Calculated properties

We ran PET-OMAD-S (machine-learned potential) on Ge3Pb6C (R3m) and found that its lowest optical phonon frequency at Γ (imaginary shown as negative) is 12.11 cm^-1.